At the r2SCAN level, Ba2Au5SbAs2 (space group P-4m2) (remark: doubtful: the cell and its end members may not have kept one structure) shows a ΔE_mix vs. P-4m2 Ba2Au5As3 and P-4m2 Ba2Au5Sb3 of 21.38 meV per atom.